First-principles data

According to r2SCAN ΔSCF on r2SCAN+rVV10 geometries, an N atom (in C10H24MoN3; bonded to C and Mo) of the adsorbed product of the step O-H* + Mo(NtBu)2(NMe2)2 → O-Mo(NtBu)2(NMe2)* + HNMe2 on hydroxylated (-111) face of monoclinic-phase HfO2 bearing 2.3 terminal and 2.3 bridging OH groups per square nanometer (adsorbate coverage of 0.76 per nm²) (remark: not checked against measurements; the product may have lower forms) has a core-level N 1s binding-energy shift (relative to N bonded to C and Mo in gaseous Mo(NtBu)2(NMe2)2) of 0.55 eV, an initial-state part of the N 1s shift (relative to N bonded to C and Mo in gaseous Mo(NtBu)2(NMe2)2) of 1.50 eV and a final-state (screening) part of the N 1s shift (relative to N bonded to C and Mo in gaseous Mo(NtBu)2(NMe2)2) of -0.95 eV. At the PBEsol ΔSCF on r2SCAN+rVV10 geometries level, an N atom (in C6H18N3Sn; bonded to 2 C and Sn; N-C 1.41 to 1.45 Å, N-Sn 2.12 Å) of reacted Sn(NMe2)4 (split into C6H18N3Sn (on Ru) and C2H6N (on Ru)) on (0001) face of ruthenium with 25% of its hcp hollows filled by oxygen in a 2×2 superstructure (adsorbate coverage of 0.99 per nm²) (remark: not checked against measurements; other products may be lower) shows a core-level N 1s binding-energy shift (relative to N bonded to 2 C and Sn in gaseous Sn(NMe2)4, after adding the adsorbate-free surface's work function) of -0.47 eV. At the PBEsol ΔSCF on r2SCAN+rVV10 geometries level, an N atom (in a molecule with no bond to the surface; bonded to 2 C; accepting an H bond from O) of intact adsorbed 1,2,4-triazole on OH-terminated α-cristobalite SiO2(101) bearing 4.9 single Si–OH groups per square nanometer (adsorbate coverage of 0.61 per nm²) (remark: not checked against measurements) shows a core-level N 1s binding-energy shift (relative to N bonded to 2 C in gaseous triazole) of 0.42 eV. At the HSE06 ΔSCF on r2SCAN geometries level, the silicon–oxygen complex (Si_N–O_i) in β-Si3N4 in No. 176 (charge -1, on the N site with 3 Si at 1.73 to 1.74 Å, atom: N with 3 Si at 1.68 to 1.81 Å, 2.5 Å from the defect) (remark: such values missed their lab check) shows a core-level N 1s binding-energy shift (relative to the same site in the perfect crystal) of -1.19 eV and a core-level N 1s binding-energy shift (relative to the mean over N's sites in the perfect crystal) of -1.09 eV. According to r2SCAN ΔSCF, aluminum replacing gallium (Al_Ga) in GaN (charge 0, atom: N with 1 Al at 1.89 Å and 3 Ga at 1.96 Å, 1.9 Å from the defect) (remark: such values missed their lab check) has a core-level N 1s binding-energy shift (relative to the perfect crystal) of -0.08 eV, an initial-state part of the N 1s shift (relative to the perfect crystal) of -0.20 eV and a final-state (screening) part of the N 1s shift (relative to the perfect crystal) of 0.12 eV. According to PBEsol ΔSCF on r2SCAN+rVV10 geometries, an N atom (in C6H18N3Si; bonded to 2 C and Si; one of 2 alike) of reacted SiH(NMe2)3 (split into C6H18N3Si (on O and Zn) and H (on Ga)) on bare non-crystalline InGaZnO4 (adsorbate coverage of 0.86 per nm²) (remark: not checked against measurements; one small patch, and a learned potential made the glass; other products may be lower) has a core-level N 1s binding-energy shift (relative to N bonded to 2 C and Si in gaseous SiH(NMe2)3) of 0.52 eV. At the HSE06 ΔSCF on r2SCAN+rVV10 geometries level, an N atom (in C4H13N2Si; bonded to 2 C and Si, and to Al of the surface) of reacted SiH(NMe2)3 (split into C4H13N2Si (on Al and N) and C2H6N (on Al)) on pristine AlN(10-10) (adsorbate coverage of 1.08 per nm²) (remark: not checked against measurements; other products may be lower) shows a core-level N 1s binding-energy shift (relative to N bonded to 2 C and Si in gaseous SiH(NMe2)3) of 0.61 eV. According to PBEsol ΔSCF on HSE06 geometries, an N atom (bonded to 1 H at 1.04 Å, 2 Si at 1.78 to 1.89 Å and 1 Ga at 2.17 Å; 1.5 Å into the amorphous Si3N4 from the interface at the metal face (0001) of Al0.25Ga0.75N) in a stack of Si3N4/Al0.25Ga0.75N structure with polar interfaces (remark: atoms' shifts narrowly missed their lab check; one small model of the interface; includes this model's interface dipole) has a core-level N 1s binding-energy shift (relative to the mean line inside the Al0.25Ga0.75N) of 1.25 eV, an initial-state part of the N 1s shift (relative to the mean line inside the Al0.25Ga0.75N) of 0.75 eV and a final-state (screening) part of the N 1s shift (relative to the mean line inside the Al0.25Ga0.75N) of 0.50 eV. At the r2SCAN ΔSCF level, the nitrogen–nitrogen complex (N_O–N_O) in anatase TiO2 in No. 141 (charge +2, atom: N with 1 N at 1.24 Å and 3 Ti at 1.99 to 2.73 Å, part of the defect) (remark: such values missed their lab check) shows a core-level N 1s binding-energy shift (relative to N on O's site at charge -1) of 4.28 eV, an initial-state part of the N 1s shift (relative to N on O's site at charge -1) of 3.68 eV and a final-state (screening) part of the N 1s shift (relative to N on O's site at charge -1) of 0.60 eV. At the r2SCAN ΔSCF on r2SCAN+rVV10 geometries level, an N atom (bonded to H and 2 C, and to Al of the surface) of intact adsorbed HNMe2 on amorphous Al2O3 with a surface OH density of 7.2 nm⁻² (adsorbate coverage of 0.90 per nm²) (remark: not checked against measurements; one small patch, and a learned potential made the glass; the surface is metastable, as it has a lower form) shows a core-level N 1s binding-energy shift (relative to N bonded to H and 2 C in gaseous HNMe2) of 1.03 eV, an initial-state part of the N 1s shift (relative to N bonded to H and 2 C in gaseous HNMe2) of 2.20 eV and a final-state (screening) part of the N 1s shift (relative to N bonded to H and 2 C in gaseous HNMe2) of -1.17 eV. At the PBEsol ΔSCF on r2SCAN+rVV10 geometries level, an N atom (bonded to 2 C and Sn, and to Al of the surface; N-C 1.47 Å, N-Sn 2.24 Å, N-surface Al 2.08 Å) of intact adsorbed Sn(NMe2)4 on bare NiAl(110) (coverage 1.08 per nm²) (remark: not checked against measurements; partly dissociated, with a bond stretched by over 18%) shows a core-level N 1s binding-energy shift (relative to N bonded to 2 C and Sn in gaseous Sn(NMe2)4, after adding the adsorbate-free surface's work function) of 0.07 eV. According to HSE06 ΔSCF on r2SCAN geometries, carbon replacing nitrogen (C_N) in sinoite (Si2N2O) (charge +1, atom: N with 3 Si at 1.72 to 1.76 Å, 2.8 Å from the defect) (remark: such values missed their lab check; less sure, as charge may have moved towards the hole) has a core-level N 1s binding-energy shift (relative to the perfect crystal) of 0.79 eV. According to r2SCAN ΔSCF on r2SCAN+rVV10 geometries, an N atom (in C2H6N; bonded to 2 C, and to 2 W of the surface) of the adsorbed product of the step SiMe3* → SiMe2* + Me* (earlier: SiMe3(NMe2) dissociates at its bond to NMe2) on adsorbate-free W (110) facet (adsorbate coverage of 0.88 per nm²) (remark: not checked against measurements; the product may have lower forms) has a core-level N 1s binding-energy shift (relative to N bonded to 2 C and Si in gaseous SiMe3(NMe2), after adding the adsorbate-free surface's work function) of -0.21 eV, an initial-state part of the N 1s shift (relative to N bonded to 2 C and Si in gaseous SiMe3(NMe2), after adding the adsorbate-free surface's work function) of 2.70 eV and a final-state (screening) part of the N 1s shift (relative to N bonded to 2 C and Si in gaseous SiMe3(NMe2), after adding the adsorbate-free surface's work function) of -2.91 eV. According to r2SCAN ΔSCF on r2SCAN+rVV10 geometries, an N atom (bonded to 2 C and Sn, and to Ir of the surface; one of 2 alike) of intact adsorbed Sn(NMe2)4 on adsorbate-free Ir (111) facet (adsorbate coverage of 0.98 per nm²) (remark: not checked against measurements; partly dissociated, with a bond stretched by over 18%; at best metastable, as a reacted form is lower) has a core-level N 1s binding-energy shift (relative to N bonded to 2 C and Sn in gaseous Sn(NMe2)4, after adding the adsorbate-free surface's work function) of -0.13 eV, an initial-state part of the N 1s shift (relative to N bonded to 2 C and Sn in gaseous Sn(NMe2)4, after adding the adsorbate-free surface's work function) of 2.47 eV and a final-state (screening) part of the N 1s shift (relative to N bonded to 2 C and Sn in gaseous Sn(NMe2)4, after adding the adsorbate-free surface's work function) of -2.60 eV. At the PBEsol ΔSCF on r2SCAN+rVV10 geometries level, an N atom (bonded to 2 C, and to Ti of the surface) of intact adsorbed imidazole on bare TiN(100) (coverage 0.86 per nm²) (remark: not checked against measurements; the hole is probably overscreened in this small cell) shows a core-level N 1s binding-energy shift (relative to N bonded to 2 C in gaseous imidazole, after adding the adsorbate-free surface's work function) of -1.55 eV. At the r2SCAN ΔSCF on r2SCAN+rVV10 geometries level, an N atom (bonded to O and Co, and to Si of the surface) of intact adsorbed Co(CO)3(NO) on bare Si(100), with buckled dimers (p(2×2)) (coverage 0.85 per nm²) (remark: not checked against measurements; less sure, as electrons probably drifted into a level that the hole pulls down) shows a core-level N 1s binding-energy shift (relative to N bonded to O and Co in gaseous Co(CO)3(NO)) of -5.56 eV and a final-state (screening) part of the N 1s shift (relative to N bonded to O and Co in gaseous Co(CO)3(NO)) of -2.55 eV.